{"formula": "Pb2AlTaO6", "sg": "#225", "xc": "LDA", "calculated smallest direct gap [eV]": 2.624}